According to RPBE, volume diffusion of Pd in fcc Au (remark: the same calculation in r2SCAN missed its lab check) has an Em of the substitutional Pd–Au vacancy pair of 0.88 eV.